{"compound": "HgZn2Te3", "space_group": "Cm", "system": "Bi substituting for Te (site 1 of 6), 1 in 18", "method": "r2SCAN", "length of lattice vector a [Å]": 16.58, "unit-cell edge length b [Å]": 4.341, "c lattice constant [Å]": 10.64, "⟨d⟩ from the doped site to its 4 NNs [Å]": 2.757, "change in average atomic volume [%]": 0.104}
{"compound": "ordered Ta₀.₇₅Nb₀.₂₅Co₃", "space_group": "P6̄m2", "method": "r2SCAN", "length of lattice vector a [Å]": 5.116, "c lattice constant [Å]": 8.230}
{"compound": "GeO₂", "space_group": "I4/m", "method": "r2SCAN", "length of lattice vector a [Å]": 9.753, "c lattice constant [Å]": 2.864}
{"compound": "potassium indium arsenide (KInAs)", "space_group": "P1̄", "method": "HSE06", "length of lattice vector a [Å]": 11.15, "unit-cell edge length b [Å]": 4.348, "c lattice constant [Å]": 7.900, "mass per unit volume [g/cm^3]": 4.040, "average distance from each atom to its closest neighbor [Å]": 2.921, "average bond length from As to its 3 closest atoms [Å]": 2.743}
{"compound": "barium magnesium germanide (Ba₃MgGe₂)", "space_group": "Ibam", "method": "HSE06", "length of lattice vector a [Å]": 7.868, "unit-cell edge length b [Å]": 15.37, "c lattice constant [Å]": 7.046, "mass per unit volume [g/cm^3]": 4.535, "average distance from each atom to its closest neighbor [Å]": 3.111, "minimum interatomic distance [Å]": 2.923}
{"compound": "YAP (YAlO₃)", "system": "Pd-on-Al substitution, doped with 25% palladium", "method": "HSE06", "length of lattice vector a [Å]": 5.513, "unit-cell edge length b [Å]": 7.385, "c lattice constant [Å]": 5.225, "⟨d⟩ from the doped site to its 6 NNs [Å]": 2.067, "change in average atomic volume [%]": 4.958}
{"compound": "ZrSSe", "space_group": "P2/m", "method": "HSE06+D3", "length of lattice vector a [Å]": 6.186, "unit-cell edge length b [Å]": 3.718, "c lattice constant [Å]": 6.428, "mass per unit volume [g/cm^3]": 4.545, "average distance from each atom to its closest neighbor [Å]": 2.598, "lattice angle β of the conventional cell [degrees]": 91.22}
{"compound": "UAsTe", "space_group": "P4/nmm", "system": "Se substituting for Te, 1 in 8", "method": "PBEsol", "length of lattice vector a [Å]": 4.048, "c lattice constant [Å]": 8.647, "⟨d⟩ from the doped site to its 5 NNs [Å]": 3.022, "change in average atomic volume [%]": -1.248}